Simulation summary

the gas-phase reaction In(OtBu)3 + HF → InF(OtBu)2 + tBuOH was studied in CCSD(T)//PBE0-D3(BJ) (remark: not checked against measurements), where its 298 K reaction enthalpy equals -12.2 kJ/mol.
Within PBE0-D3(BJ), the gas-phase reaction TaCl4(NHtBu) → TaCl4(NH2) + Me2C=CH2 (remark: not checked against measurements) is found to have a 298 K reaction enthalpy of 69.0 kJ/mol and an entropy change of the reaction at 298 K and 1 bar of 173 J/(mol K).
Within optB88-vdW//PBE0-D3(BJ), the gas-phase reaction CH2ICHO → CH2CHO + I is found to have a ΔHr(T = 298 K) of 190.7 kJ/mol.
Within PW6B95-D3(BJ)//ωB97X-D3(BJ), the gas-phase reaction MoOF4 + cyclo[NHSiH2NHSiH2] → MoO(NHSiH2NHSiH2F)F3 (second reactant: a molecular model of a silazane ring of two Si; surface modeled: silicon nitride) (remark: not checked against measurements; the new group bends back onto the metal, which a surface may not allow; a structure keeps a stray imaginary mode) is found to have a ΔHr(T = 298 K) of -167.8 kJ/mol.
Within CCSD(T)//PBE0-D3(BJ), the gas-phase reaction Sn(iPr)(NMe2)3 + HF → SnF(NMe2)3 + C3H8 (remark: not checked against measurements) is found to have a 298 K reaction enthalpy of -78.3 kJ/mol.
the reaction of TaCl5 with SiH4 to form Ta(SiH3)Cl4 and HCl in the gas phase was studied in CCSD(T)//ωB97X-D3(BJ) (remark: not checked against measurements), where its ΔHr(T = 298 K) equals 118.3 kJ/mol.
Within CCSD(T)//PBE0-D3(BJ), the gas-phase reaction AsH2(NMe2) → AsH3 + MeN=CH2 (remark: not checked against measurements) is found to have a 298 K reaction enthalpy of 58.2 kJ/mol.
Within r2SCAN-D4//ωB97X-D3(BJ), the O-transfer channel of the gas-phase RhCl(CO)2 + N2O reaction leading to RhOCl(CO)2 + N2 (remark: the same calculation in ωB97M-V missed its lab check on transition metals' reaction enthalpies) is found to have a ΔHr(T = 298 K) of -31.3 kJ/mol.
Within r2SCAN-D4//PBE0-D3(BJ), the gas-phase reaction Zn(OMe)2 + H2S → Zn(OMe)(SH) + MeOH (remark: not checked against measurements) is found to have a 298 K reaction enthalpy of -61.8 kJ/mol.
Within CCSD(T)//ωB97X-D3(BJ), the gas-phase silylation RhCl(CO)2 + SiH2Cl2 → Rh(SiHCl2)(CO)2 + HCl (remark: not checked against measurements) is found to have a ΔHr(T = 298 K) of 6.7 kJ/mol.
the gas-phase reaction TeH(iBu) → Te + isobutane was studied in ωB97M-V//PBE0-D3(BJ) (remark: not checked against measurements; spin-orbit coupling is treated only roughly), where its 298 K reaction enthalpy equals 62.8 kJ/mol, its free energy change ΔG for the reaction at 298 K, 1 bar equals 31 kJ/mol, its free energy change ΔG for the reaction at 500 K, 1 bar equals 9 kJ/mol and its free energy change ΔG for the reaction at 700 K, 1 bar equals -13 kJ/mol.
the gas-phase reaction Al(N(CH3)2)2(dmap) → Al(N(CH3)2)(dmap) + N(CH3)2 (dmap: 1-dimethylamino-2-propoxide) was studied in RPBE//PBE0-D3(BJ) (remark: not checked against measurements), where its ΔHr(T = 298 K) equals 312.0 kJ/mol.
the gas-phase reaction MoOBr4 + H2 → Mo(O)HBr3 + HBr was studied in ωB97M(2)//PBE0-D3(BJ) (remark: not checked against measurements), where its 298 K reaction enthalpy equals 47.0 kJ/mol.
Within RPBE//PBE0-D3(BJ), the gas-phase reaction Rh(C2H4)2(acac) → Rh(C2H4)2 + acac (acac: acetylacetonate) (remark: not checked against measurements) is found to have a ΔHr(T = 298 K) of 291.2 kJ/mol.
Within r2SCAN-D4//PBE0-D3(BJ), the gas-phase reaction GeEt4 + H2S → GeEt3(SH) + C2H6 (remark: not checked against measurements) is found to have a 298 K reaction enthalpy of -78.8 kJ/mol.
Within PBE0-D3(BJ), the gas-phase reaction SiMe2Cl2 + NH3 → SiMe2Cl(NH2) + HCl is found to have a 298 K reaction enthalpy of 39.2 kJ/mol and an entropy change of the reaction at 298 K and 1 bar of 2 J/(mol K).
Within ωB97M(2)//PBE0-D3(BJ), the gas-phase reaction BH2I → BHI + H (remark: not checked against measurements) is found to have a ΔHr(T = 298 K) of 435.5 kJ/mol.
Within PBE0-D3(BJ)//ωB97X-D3(BJ), the gas-phase reaction Si(CH3)3(N(CH3)2) + Si(NH2)(OSiH3)3 → Si(CH3)3(NHSi(OSiH3)3) + HN(CH3)2 (second reactant: a molecular model of an amino group on oxide; surface modeled: silicon oxynitride) (remark: not checked against measurements) is found to have a ΔHr(T = 298 K) of -23.6 kJ/mol.
Within PW6B95-D3(BJ)//ωB97X-D3(BJ), the gas-phase abstraction pathway from GeH4 + OH to GeH3 + H2O is found to have a ΔHr(T = 298 K) of -131.5 kJ/mol.
Within PW6B95-D3(BJ)//ωB97X-D3(BJ), the oxidative addition CoCl2(g) + HCl(g) → CoHCl3(g) (remark: the same calculation in ωB97M-V missed its lab check on transition metals' reaction enthalpies; spin-contaminated; a species has a lower, rearranged form) is found to have a ΔHr(T = 298 K) of 203.9 kJ/mol.
the gas-phase reaction Zr(OMe)3(OiPr) → Zr(OH)(OMe)3 + propene was studied in PBE0-D3(BJ) (remark: not checked against measurements), where its 298 K reaction enthalpy equals 78.2 kJ/mol and its entropy change of the reaction at 298 K and 1 bar equals 191 J/(mol K).
Within PBE0-D3(BJ), the gas-phase reaction Al(CH3CH(CH3)O)Cl2 → Al(CH3CH(CH3)O)Cl + Cl (remark: not checked against measurements) is found to have a ΔHr(T = 298 K) of 476.2 kJ/mol and a ΔrS(298 K, 1 bar) of 137 J/(mol K).
the gas-phase reaction Fe(hfac)3 + H2O → Fe(OH)(hfac)2 + Hhfac (hfac: hexafluoroacetylacetonato) was studied in r2SCAN-D4//PBE0-D3(BJ) (remark: not checked against measurements; a ground state's spin is unsure), where its 298 K reaction enthalpy equals 73.7 kJ/mol.
Within PW6B95-D3(BJ)//ωB97X-D3(BJ), the gas-phase proton-transfer reaction Al(C2H5)3 + HCOOH → Al(C2H5)2(HCOO) + C2H6 is found to have a ΔHr(T = 298 K) of -227.4 kJ/mol.